Simulation summary

PBE0-D3(BJ)//ωB97X-D3(BJ) predicts that gaseous Ta(NtBu)(NH2)3 (name: triamido(tert-butylimido)tantalum) (remark: not checked against measurements; the ion is at best metastable) has an EA (adiabatic) of -0.39 eV and a VDE (anion) of 0.64 eV.